{"compound": "a-In-Zn-O (cation ratio In:Zn = 1:2)", "system": "O atom (bonded to 2 In and 2 Zn; 3.19 Å from the defect) at interstitial H (charge -1; as a hydroxyl; nearest metals Zn at 2.4 Å, In at 2.5 Å, Zn at 2.6 Å, In at 2.7 Å and Zn at 2.7 Å)", "method": "LAK on r2SCAN geometries", "remark": "such values missed their lab check; a learned potential made the glass; it may ionize in a larger cell; metals trap two of the electrons, and in HSE06 such forms are almost never as stable as charge +1", "quadrupole coupling C_Q of ¹⁷O [MHz]": 1.79}
{"compound": "H interstitial near the o-HfO2(100)/a-Al2O3 interface", "system": "1.5 Å into the orthorhombic HfO2 from interface 1, bonded to 1 Hf + 1 O at charge +1, bonded to 2 Hf at charge -1, Fermi level at the VBM of orthorhombic HfO2, against H2 molecules", "method": "hybrid DFT (HSE06)", "remark": "one site in one model; not checked against measurements", "formation energy (charge +1) [eV]": -2.95, "formation energy (charge -1) [eV]": 5.11}